First-principles data

An In atom (bonded to 6 O; 3.92 Å from the defect) at an O vacancy holding two H (charge 0; as two H on metals; the missing O was bonded to 2 In and 2 Ga; nearest metals In at 1.9 Å, Ga at 2.1 Å, In at 2.1 Å, Ga at 2.9 Å and Ga at 3.4 Å) in amorphous In-Ga oxide (In:Ga = 2:1) was studied in LAK on r2SCAN geometries (remark: such values missed their lab check, which had only other elements; a learned potential made the glass; includes a lasting rearrangement of the glass), where its QCC C_Q for In-115 equals 206 MHz.
Within PBEsol, diffusion of the interstitial F along the Σ11 (113)[1-10] symmetric tilt grain boundary in L12 Al3Sc (remark: not checked against measurements) is found to have a [1-10] migration barrier of 0.85 eV, a [33-2] migration barrier of 1.19 eV, a migration barrier along the easiest direction, referenced to bulk of 0.34 eV and a migration barrier in the easiest direction minus the bulk's, plus the segregation energy of -0.81 eV.
In on Ni's site in NiSi2 (Fm-3m) (rich limits set by the pure elements or spontaneous vacancies, ignoring other compounds) was studied in PBEsol on r2SCAN geometries (remark: not checked against measurements), where its heat of solution of bulk indium at the Ni-rich limit equals 5.28 eV and its heat of solution of bulk indium at the Si-rich limit equals 3.93 eV.
Within rev-vdW-DF2, the band of the antisymmetric C-H stretch of CH3 bonded to C (2 modes per cell) at the reacting site after the step O-SiMe3* + ZnEt2 → O-ZnEt* + SiMe3Et (earlier: SiMe3(NMe2) binds at O-H and loses NMe2 as HNMe2) on α-cristobalite SiO2(101) surface with 4.9 single silanol groups per nm² (slab model with a cell area of 1.6 nm²) (remark: such values missed their lab check in r2SCAN+rVV10; the product may have lower forms) is found to have an intensity-weighted band centre (harmonic) of 2994 1/cm.
Within HSE06, Ga vacancy (V_Ga) near the heterojunction of pseudomorphic Al0.5Ga0.5N with GaN(0001) (in GaN, 1.6 Å from interface 2 (GaN (000-1), N face, against Al0.5Ga0.5N), 4 N neighbours) (remark: one site in one model; a broken-symmetry spin state) is found to have a M_tot (spin) for charge state +1 of 0.00 μ_B, a shortest N-N distance across the vacancy in charge state +1 of 3.58 angstrom and a Hirshfeld spin moment of the N atom carrying the most spin, charge state +1 of 0.76 μ_B.
Within HISS, interstitial hydrogen in amorphous indium gallium tin oxide (In:Ga:Sn = 4:1:1) (averaged over sites) (remark: a learned potential made the glass; leaves out levels buried in the valence band, so may be too shallow) is found to have an occupied KS level of H measured from the conduction-band minimum, q = -1 of -2.42 eV.
Sr/Zr co-doped CaTiO3 perovskite (4 Sr replacing Ca and 4 Zr replacing Ti per 8 f.u.) (SQS, no configurational averaging, zero stress, space group: P1, pseudocubic axes: a ≤ b ≤ c) was studied in r2SCAN+rVV10 (remark: not checked against measurements; the perovskite cell's tilts and polarity may come from its cation order), where its maximum absolute deviation of the lattice angles α, β, γ from 90° equals 0.1 degrees.
Within HISS, an interfacial N dangling bond backed by three Ga, with H added, in Si3N4 on the polar faces of GaN (distance from interface 2 1.0 Å, within GaN, (000-1) N-face in contact with Si3N4) (remark: one site in one model; a lower structure may be missing; not checked against measurements) is found to have a reaction energy ΔE of passivation by atom exchange with H2 molecules, for a Fermi level in the middle of the GaN band gap (ΔE < 0 if exothermic) of -2.36 eV.